Calculated properties

Q: What does PBEsol give for a neutral Cᵢ center in tetragonal CoAl₄ in I4/mmm (25-site supercell)?
A: The N(E) within ~0.4 eV of E_F is 0.418 states/eV per atom.